Simulation summary

At the HSE06+D3(BJ) level, an isolated sheet of tetragonal Ta2Se [P4/nmm] (2 ML) shows a density of states within about 0.2 eV of the Fermi level of 0.551 states/eV per atom.

At the HSE level, monoclinic Pt2Ag (100) [P2_1/m] (8.1 Å thin film) shows a density of states within about 0.2 eV of the Fermi level of 0.777 states/eV per atom.

According to GGA-PBEsol, orthorhombic Ba6Au2Al [Fmmm] has a density of states within about 0.2 eV of the Fermi level of 0.937 states/eV per atom, a shear modulus (Hill average) of 9.96 GPa, a Young's modulus (Hill average) of 25.30 GPa, a Poisson's ratio (Hill average) of 0.270, a longitudinal speed of sound in a polycrystal of 2.344 km/s and a transverse speed of sound in a polycrystal of 1.315 km/s.

At the r²SCAN level, UAl3 [Pm-3m] (remark: not the ground state) shows a density of states within about 0.2 eV of the Fermi level of 0.660 states/eV per atom, a spin polarisation near the Fermi level of 41.59 % and a largest spin moment on one atom of 2.344 μB.